Cu₂CdSnTe₃S (Cm, #8); r²SCAN+rVV10; bulk modulus B 56 GPa
Tc₂Al (I4/mmm, #139); GGA-PBEsol; bulk modulus B 245 GPa